Computed values

* MoTlCs2F6 [Fm-3m, No. 225]: r2SCAN+U average net Bader charge per Cs atom 0.92 e, average net Bader charge per Tl atom 0.89 e, average net Bader charge per Mo atom 2.14 e, average net Bader charge per F atom -0.81 e
* C24H12F8I2N6O2 [P-1, No. 2]: r2SCAN+rVV10 average net Bader charge per C atom 0.37 e, average net Bader charge per H atom 0.19 e, average net Bader charge per O atom -0.77 e, average net Bader charge per N atom -0.82 e, average net Bader charge per I atom 0.32 e, average net Bader charge per F atom -0.68 e
* CuCsO [Cmcm, No. 63]: r2SCAN+rVV10 average net Bader charge per Cs atom 0.80 e, average net Bader charge per Cu atom 0.41 e, average net Bader charge per O atom -1.21 e
* InNi4La [F-43m, No. 216]: DFT (r2SCAN) average net Bader charge per La atom 1.25 e, average net Bader charge per Ni atom -0.38 e, average net Bader charge per In atom 0.28 e
* Zn3SiAs4 [Pmn2_1, No. 31]: DFT (r2SCAN) average net Bader charge per Zn atom 0.54 e, average net Bader charge per Si atom 1.30 e, average net Bader charge per As atom -0.73 e
* AuFeY2 [P4/mmm, No. 123]: DFT (r2SCAN) average net Bader charge per Y atom 1.52 e, average net Bader charge per Fe atom -1.37 e, average net Bader charge per Au atom -1.67 e
* Sr2GeTe2S2 [P2_1/m, No. 11]: r2SCAN+rVV10 average net Bader charge per Sr atom 1.54 e, average net Bader charge per Ge atom 0.88 e, average net Bader charge per Te atom -0.82 e, average net Bader charge per S atom -1.16 e
* Ag2AuZn2 [Immm]: DFT (r2SCAN) average net Bader charge per Ag atom -0.05 e, average net Bader charge per Au atom -0.61 e, average net Bader charge per Zn atom 0.35 e